| crystal | symmetry | case | method | vacuum work function [eV] |
|---|---|---|---|---|
| (10-10) Mg2Ag3In surface | P-3m1, trigonal | 4.1 Å thick film | r2SCAN meta-GGA | 3.6 |
| (010) Zr3Ir2NiZnAl2 surface | Amm2, orthorhombic | 18.3 Å thick film | BEEF-vdW | 4.2 |